Calculated properties

r2SCAN+U run on Mn3Fe2Sn(PO4)6 (P1, no. 1) finished: electron mass (at 23° from the normal to the bc plane) = 4.2 m_e, electron mass (at 9° from [1−1−1]) = 5.6 m_e, electron mass (at 18° from [01−1]) = 8.6 m_e